Calculated properties

RbCuC2 [#131], Ba incorporated on the Rb sublattice (BaRb), 1 in 8 by r²SCAN → substitutional energy -0.84 eV
ZrWMo2S8 [#156], Bi incorporated on the Zr sublattice (BiZr), 1 in 4 by rev-vdW-DF2 (remark: doubtful: it includes the strain energy of another functional's geometry) → substitutional energy 6.00 eV